First-principles data

Al5 O36 Sc3 Y16 in P1 by GGA-PBEsol (remark: doubtful) => harmonic mean of the directional hole effective masses 5.232 m0
Pt2 S1 Se2 Te1 in P2<sub>1</sub>, freestanding sheet, 3 ML by r²SCAN+rVV10 => harmonic mean of the directional hole effective masses 0.808 m0
Al1 In2 N1 P2 in Imm2 by mTASK => harmonic mean of the directional hole effective masses 0.251 m0
Ir2 Sb2 Ta1 Y1 in Pmn2<sub>1</sub> by DFT-LDA => harmonic mean of the directional hole effective masses 0.721 m0
Cd5 S8 Zn3 in Pm by SCAN+rVV10 => harmonic mean of the directional hole effective masses 0.431 m0
Hg1 Mg1 Se1 Te3 Zn2 in Cm by r²SCAN => harmonic mean of the directional hole effective masses 0.265 m0, energy relative to the composition-weighted average of MgHgZn<sub>2</sub>Se<sub>4</sub> and MgHgZn<sub>2</sub>Te<sub>4</sub> in their I-42m forms 8.591 meV atom⁻¹
Al1 Cr1 In2 O6 in R3 by r²SCAN => harmonic mean of the directional hole effective masses 3.226 m0, Hill shear modulus 100.6 GPa, E<sub>Hill</sub> 257.5 GPa, C<sub>11</sub> 375.6 GPa, C<sub>12</sub> 165.0 GPa, C<sub>13</sub> 116.8 GPa
La2 O6 Pt1 Zn1 in R-3 by GGA-PBEsol => harmonic mean of the directional hole effective masses 1.868 m0, Hill shear modulus 51.65 GPa, E<sub>Hill</sub> 140.6 GPa, C<sub>11</sub> 254.2 GPa, C<sub>12</sub> 157.3 GPa